Simulation summary

With r2SCAN+rVV10, we obtain for the GaAlSe<sub>3</sub>(10-1) surface (space group Cc, #9) a specific surface energy of 0.59 J/m2. With r2SCAN meta-GGA, we obtain for the Cd<sub>11</sub>Zn<sub>4</sub>AlPTe<sub>15</sub>(11-1) surface (space group Cm, #8) a specific surface energy of 0.28 J/m2. Calculations on the Zr<sub>12</sub>O<sub>23</sub>(20-1) surface (space group P1, #1) with r2SCAN meta-GGA yield a specific surface energy of 1.16 J/m2. Calculations on the K<sub>2</sub>MgNiSi<sub>2</sub>O<sub>7</sub>(20-21) surface (space group P312, #149) with r2SCAN+U yield a specific surface energy of 0.87 J/m2.